First-principles data

PBE+D3(BJ) predicts that InGaSSe [P3m1] has a calculated largest spacing between adjacent energy levels near the Fermi level of 0.674 eV and a calculated highest occupied to lowest unoccupied eigenvalue gap of 0.674 eV.

SCAN predicts that the (11-20) surface of GaAl2As3 [P3m1] (10.1 Å film) has a calculated VBM–CBM gap of 1.1 eV.

rigid-ion Morse (force field) predicts that BaSrZrTiO6 [I-4] (remark: doubtful: the cell and its end members may not have kept one structure) has an energy relative to the composition-weighted average of BaSrZr<sub>2</sub>O<sub>6</sub> and BaSrTi<sub>2</sub>O<sub>6</sub> in their I-42m forms of -7.074 meV per atom.

PET-OMat-S (machine-learned potential) predicts that PbCdSnTe<sub>3</sub> [Cm] has a volume of 33 A^3/atom.

LDA gives Ti<sub>8</sub>CN<sub>3</sub> (100) [Cmmm] (film thickness 7.0 Å) (remark: doubtful: it includes the strain energy of another functional's geometry) a γ<sub>surf</sub> of 2.9 J m-2.

HSE06 predicts that rock-salt tin monotelluride (001) (film thickness 9.4 Å) has a conduction band minimum below the vacuum level of 3.7 eV. In experiments on SnTe (Fm-3m), the electron affinity is 4.2 eV (8e+20 carriers per cm³, from Al-Al2O3-SnTe junction, tunnelling).

PBE predicts that hexagonal close-packed ruthenium metal (10-10) (film thickness 14.1 Å) has an electronic density of states near the Fermi level (within about 0.2 eV) of 1.282 states/eV per atom.

PBE gives the (010) surface of W2MoGeSi5 [Cm] (9.1 Å film) (remark: doubtful: it includes the strain energy of another functional's geometry) a γ<sub>surf</sub> of 2.1 J m-2.